Calculated properties

Task: estimate the DFT (r2SCAN) result for monoclinic AgTeO3 (space group P21/m).
Answer: magnetization M 0.00 μ_B/atom

Task: estimate the DFT (r2SCAN) result for tetragonal KTlH2S2 (space group I4/m).
Answer: V/N 21.2 Å³ per atom